## surface decomposition of SiI2* to SiI* + I* on the Si termination of NiSi2(111)
RPBE//rev-vdW-DF2 results
remark: no saddle, as the path falls straight to the products; a reactant or product has no intact minimum
E_a,app along the proposed path (gas-phase reactant as reference): -1.35 eV

## 4H-silicon carbide (P6_3mc), Si–Mg complex (Si_C–Mg_Si), 4H polytype, charge 0, C3v symmetry, local vibrational mode: the 2nd highest of 2, mostly of atoms other than the defect's Mg, 2-fold degenerate, in a phonon gap
RPBE at r²SCAN's lattice results
remark: its lab check passed, but had no case like this
harmonic vibrational frequency: 635 cm⁻¹

## H-doped ZnO (P63mc, 6.25% of O sites substituted, 2.6×10²¹ cm⁻³), periodic doping, neutral charge state, lattice vectors held at pristine r2SCAN values, 3m symmetry at the dopant, SOC off
LAK on r²SCAN geometries results
remark: the same calculation in HSE06 missed its lab check; another form is close in energy, and other methods may prefer it
conductivity effective mass along c (pristine host, rigid-band model, same electron density): 0.567 m_0
conductivity effective mass perpendicular to c (pristine host, rigid-band model, same electron density): 0.586 m_0

## CuAu-I ordered In0.5Ga0.5As, antisite Ga on the As sublattice, In and Ga in alternate (001) planes (the real alloy is mostly random), charge 0, atom: As with 2 Ga at 2.50 to 2.51 Å and 2 In at 2.68 to 2.74 Å, 3.9 Å from the defect
r²SCAN ΔSCF results
remark: such values missed their lab check; one k-point can split like atoms by about 0.3 eV
As 3d core-level shift relative to the perfect crystal: 0.11 eV
initial-state component of the arsenic 3d XPS chemical shift, referenced to the defect-free host: 0.27 eV
final-state relaxation contribution to the As 3d BE shift from the perfect-lattice value: -0.16 eV

## amorphous Ta2O5 with 4.7 OH per nm², reaction O-H* + Ru(EtCp)2 → O-Ru(EtCp)* + EtCpH (Ru(EtCp)2 = bis(ethylcyclopentadienyl)ruthenium) at a full inhibitor layer of butanethiol (bound by BuSH + OH* → C4H9S* + H2O; 3.1 per nm²), less one molecule per cell,, 1.27 nm² cell, gas at 10 Pa
transition-state theory on r²SCAN+rVV10 results
remark: not checked against measurements; one patch of a glass that a learned potential made; the slab has a lower form; with estimated vibrations
Arrhenius activation energy of the gaseous product's desorption step, 250 °C: 1.14 eV
log₁₀ of the Arrhenius prefactor for desorption of the gaseous reaction product, in s⁻¹, at 250 °C: 19.6
decadic logarithm of the rate constant for release of the gaseous product from the surface in s⁻¹ at 250 °C: 8.7

## N2H4* → 2 NH2* on Ir(111)
optB88-vdW//rev-vdW-DF2 results
remark: the same calculation in rev-vdW-DF2 missed its lab check
activation energy from the adsorbed reactant: 0.18 eV
TS energy vs. gas-phase reactant: -1.46 eV

## the reaction CHCH(O)CHC* → CCHCH(C)O* + H* on Ru(0001)
rev-vdW-DF2 results
C–H distance in the transition state, breaking bond: 1.61 Å
TS imaginary mode frequency with a frozen slab (absolute value): 800 cm⁻¹
net QTAIM charge on the adsorbate in the transition state: -1.35 e
E_ZPE(TS) − E_ZPE(IS): -0.13 eV

## ordered Ge0.25Si0.75 (P-4m2), Re dopant on a Si site, at the 1c lattice site of an ordered alloy, surrounded by 4 silicon atoms averaging 2.36 Å from the site
HSE06 results
remark: spin-orbit coupling matters here, and is left out; less sure for a partly filled d or f shell; this method missed its lab check
ε(−/0) − E_v: 0.33 eV
E_c − ε(−/0): 0.60 eV

## the aqueous equilibrium [Hf(OH)6]²⁻ + H3PO4 ⇌ [Hf(HPO4)(OH)4(H2O)]²⁻ + H2O, ligand, in any protonation state: phosphate
ωB97M-V/C-PCM//B3LYP-D4 with no outer waters results
remark: not checked against measurements, and ωB97M-V/SMD's mean absolute error on binding constants is 8.1 log units
logarithmic equilibrium constant log K at 25 °C: 24.0

## [TiF6]3− in water, doublet state, octahedral geometry
B3LYP-D4/C-PCM with no outer waters results
highest normal-mode frequency (harmonic): 467 cm⁻¹

## MoO2Br adsorbed on the Mo/N-terminated (001) surface of β-Mo2N
detailed balance with unit sticking on optB88-vdW//rev-vdW-DF2 results
remark: the same calculation in rev-vdW-DF2 missed its lab check on binding energies
log10 k_des (s⁻¹) at 200 °C: -38.1
log10 k_des (s⁻¹) at 300 °C: -28.2
log10 k_des (s⁻¹) at 400 °C: -21.2

## amorphous In-Ga-Zn oxide (In:Ga:Zn = 2:1:1), In atom (bonded to 6 O at 2.03 to 2.22 Å), defect-free, quenched sample 3
r²SCAN with semicore states results
remark: such values missed their lab check, which had only other elements; a learned potential made the glass
¹¹⁵In nuclear quadrupole coupling constant (C_Q): -116 MHz

## Si3N4/GaN system (polar GaN orientations), N atom (bonded to 1 H at 1.02 Å and 2 Si at 1.74 to 1.75 Å; 2.1 Å from the defect's centre; 2.0 Å into the amorphous Si3N4 from the interface at the Ga face (0001) of GaN) at an N vacancy (charge +1; 3.7 Å into the amorphous Si3N4 from the interface at the Ga face (0001) of GaN) in a stack
HSE06 ΔSCF results
remark: atoms' shifts narrowly missed their lab check; one small model of the interface; includes a wider rearrangement of the stack
defect-induced shift in the N 1s binding energy of the same atom: -0.61 eV

## gas-phase dissociation V(OMe)2⁻ → V(OMe)⁻ + OCH3
ωB97M-V//ωB97X-D3(BJ) results
remark: not checked against measurements
ΔE_diss(0 K): 4.35 eV

## the Σ41 (910)[001] symmetric tilt grain boundary in bcc Mo
r2SCAN results
remark: may depend on the cell's size
d_min(Mo-Mo): 2.56 Å

## vanadium trialuminide(1 0 0) slab (I4/mmm), axes: 3.8 × 3.8 × 8.3 Å
optB88-vdW//rev-vdW-DF2 results
remark: not checked against measurements
E_vac − E_F: 4.61 eV

## amorphous oxide of In and Ga in the atomic ratio 3:1, O atom (bonded to 2 In and 2 Ga; 3.39 Å from the defect) at interstitial H (charge +1; as a hydroxyl; nearest metals Ga at 2.4 Å, In at 2.5 Å, Ga at 2.5 Å, In at 2.5 Å and In at 2.6 Å)
LAK on r²SCAN geometries results
remark: such values missed their lab check; a learned potential made the glass; the structure isn't a minimum in HSE06
¹⁷O QCC (C_Q): 2.98 MHz

## amorphous oxide of In and Ga in the atomic ratio 1:5, Ga atom (bonded to 4 O at 1.82 to 1.87 Å) (the lower in coupling of 2 such), pristine structure from quench run 1
HSE06 on r²SCAN geometries results
remark: such values missed their lab check; a learned potential made the glass
⁷¹Ga C_Q: -14.6 MHz

## non-crystalline SiBCN with 8 atom % H (represented by Si28B24N54C8H10), reaction Si-N + H2O → Si-OH + H-N of one molecule with one Si-N bond, attack on the Si of an SiN4 unit at one 1.84 Å bond chosen for a low saddle point, leaving N shared by 3 Si at 108° and 129° to that bond
r²SCAN+rVV10 results
remark: not checked against measurements; the glass is a bond-switching model; this glass's gap and easiest reactions may be those of defects
pre-reactive complex energy relative to the separated reactants (free molecule and empty glass): -0.93 eV

## bare monoclinic HfO2(-111), surface Hf atom (bonded to 6 O, and to F of the adsorbate; 0.8 Å below the adsorbate-free surface's top heavy atom) beside reacted ClF3 (split into ClF (on O) and 2 × F (on Hf)), coverage 0.76 per nm²
r²SCAN on r²SCAN+rVV10 geometries results
remark: other products may be lower
ground-state QTAIM charge of Hf: 2.63 e
net Bader charge of the core-ionized hafnium atom, core-hole charge included: 2.79 e

## ion-pair production in the gas phase (e + TeI3 → TeI2⁺ + I⁻ + e)
ωB97M-V//ωB97X-D3(BJ) results
remark: not checked against measurements
thermochemical threshold E_th(0 K): 5.74 eV

## clean Si(001) 2×1, reaction SnCl4(g) → SnCl3* + Cl* (dissociative adsorption; the two halves go to the two atoms of one dimer) at whichever two nearby dimer atoms give the lowest path (bare Si and bare Si), 2.36 nm² supercell
rev-vdW-DF2//r²SCAN+rVV10 results
remark: not checked against measurements
reaction energy from separated reactants to product: -3.46 eV

## cobalt disilicide(5 5 3) slab, fluorite structure, unreconstructed, vicinal to (111), terraces terminated by a complete Si-Co-Si trilayer, second most stable edge termination in PBEsol at mid-range chemical potentials, lowest-coordinated atom 4-fold Si, Si excess of 1 per period relative to bulk plus terraces
PBEsol results
remark: not checked against measurements
surface energy γ (chemical potentials midway between the pure elements' limits): 2.06 J m⁻²

## amorphous In-Ga-Zn oxide (In:Ga:Zn = 2:1:3), O atom (bonded to 2 In, 1 Ga and 1 Zn; 2.76 Å from the defect) at interstitial H (charge -1; as H on metal; nearest metals In at 1.7 Å, Ga at 2.6 Å, Zn at 2.7 Å, Ga at 2.8 Å and Zn at 3.1 Å)
LAK on r²SCAN geometries results
remark: such values missed their lab check; a learned potential made the glass; usually not the lowest form at this charge; includes a lasting rearrangement of the glass
¹⁷O QCC (C_Q): 1.60 MHz